cubic perovskite BaMoO3 (Pm-3m) was studied in HSEsol, where its atomic volume equals 12.7 Å3/atom.
Within r2SCAN+rVV10, tetragonal Ag₂CuIn (#123) is found to have an atomic volume of 16.7 Å3/atom.